VTi<sub>2</sub>MoSi<sub>8</sub> (P4/mmm) / PET-OMat-S (machine-learned potential) / B<sub>0</sub>: 154 GPa
alpha-Ga2O3 (R-3c), +0.75% uniaxial strain along [1-100] / DFT (LDA) (remark: doubtful) / hole eff. mass (directional harmonic avg.): 1.374 mₑ
HfZr<sub>2</sub>N<sub>3</sub> (P2<sub>1</sub>/m), ε_[100] = +0.5%, uniaxial / PET-OMat-S (machine-learned potential) / strain-induced change in total energy: 0.262 meV per atom / σ (uniaxial, tension positive): 1.403 GPa
monoclinic Zn4SSeTe2 (Pm) / GLLB-SC / average electron effective mass: 0.12 mₑ